DFT results

Task: estimate the LDA result for SnSbCl in P3m1 (at a pressure of 6 GPa).
Answer: calculated E$_{gap}$ 0.00 eV

Task: estimate the PW91 result for SnPb$_{6}$S$_{7}$ in R$\bar{3}$ (remark: doubtful: it includes the strain energy of another functional's geometry).
Answer: E$_{form}$ -0.54 eV per atom